{"formula": "dissociation of adsorbed HCO into adsorbed CH and O on CHC-precovered Rh(111) (4.0 CHC per nm²)", "case": "1.01 nm² cell", "xc": "RPBE//rev-vdW-DF2", "remark": "the surface itself rearranges; the layer rearranges into a lower form than its reference; counts from the reactant's rearranged layer", "Ea from the adsorbed reactant [eV]": 1.74}
{"formula": "CH3CH(CH3)OH* → CH3C(CH3)OH* + H* on Cu(111)", "xc": "optB88-vdW//rev-vdW-DF2", "remark": "the same calculation in rev-vdW-DF2 missed its lab check; the saddle is mainly another motion than the bond's breaking", "Ea from the adsorbed reactant [eV]": 1.39, "ETS − E(gas-phase reactant) [eV]": 0.77}
{"formula": "reaction MoCp(CO)2* → MoCp(CO)* + CO* on Mo(321)", "xc": "optB88-vdW//rev-vdW-DF2", "remark": "the same calculation in rev-vdW-DF2 missed its lab check; the saddle has no imaginary mode on a rigid slab", "Ea from the adsorbed reactant [eV]": 0.20}
{"formula": "splitting off of C from adsorbed CH3C, leaving adsorbed CH3, on Si-terminated tetragonal MoSi2(112)", "xc": "RPBE//rev-vdW-DF2", "Ea from the adsorbed reactant [eV]": 2.37}
{"formula": "the reaction MoOBr3* → MoOBr2* + Br* on Mo/N-terminated β-Mo2N(001)", "xc": "optB88-vdW//rev-vdW-DF2", "remark": "the same calculation in rev-vdW-DF2 missed its lab check", "Ea from the adsorbed reactant [eV]": 0.21}
{"formula": "the reaction SiBrI3* → SiBrI2* + I* on Si-terminated NbSi2(10-12)", "xc": "r²SCAN+rVV10//rev-vdW-DF2", "remark": "the same calculation in rev-vdW-DF2 missed its lab check; it probably has a faster way to split", "Ea from the adsorbed reactant [eV]": 0.05, "ETS − E(gas-phase reactant) [eV]": -0.75}
{"formula": "cleavage of adsorbed SiFI3 into adsorbed SiI3 and one F adatom on the Si-terminated (021) face of TiSi2 in the C49 structure (lattice constants ordered a < c < b)", "xc": "optB88-vdW//rev-vdW-DF2", "remark": "the same calculation in rev-vdW-DF2 missed its lab check; the path may rise further; only an estimate, as no saddle converged", "Ea from the adsorbed reactant [eV]": 0.01, "ETS − E(gas-phase reactant) [eV]": -0.69}
{"formula": "CH3CH2CH2CH3* → CH3CH2CH2CH2* + H* on Co(0001)", "xc": "RPBE//rev-vdW-DF2", "remark": "the reactant is unbound in this method, so this means little", "Ea from the adsorbed reactant [eV]": 1.20}
{"formula": "elementary step Ti(HBr)(NH)Br3* → Ti(NH)Br3* + HBr* on TiN(100) with mixed N/Ti termination", "xc": "rev-vdW-DF2", "remark": "this method missed its lab check; freeing the products takes more than this barrier; a reactant or product has no intact minimum", "Ea from the adsorbed reactant [eV]": 0.09}
{"formula": "the reaction CCOH* → CCO* + H* on Ru(10-11)", "xc": "rev-vdW-DF2", "remark": "this method missed its lab check", "Ea from the adsorbed reactant [eV]": 1.03}
{"formula": "elementary step CH3OH* → CH2OH* + H* at the Ni/Si-terminated (111) surface of NiSi", "xc": "r²SCAN+rVV10//rev-vdW-DF2", "remark": "the same calculation in rev-vdW-DF2 missed its lab check", "Ea from the adsorbed reactant [eV]": 1.66, "ETS − E(gas-phase reactant) [eV]": 0.63}
{"formula": "CH2C(CH)C(CH2)CH2_ads → CH2C(C)C(CH2)CH2_ads + H_ads on aluminum-terminated RuAl(100)", "xc": "r²SCAN+rVV10//rev-vdW-DF2", "remark": "the same calculation in rev-vdW-DF2 missed its lab check", "Ea from the adsorbed reactant [eV]": 1.13}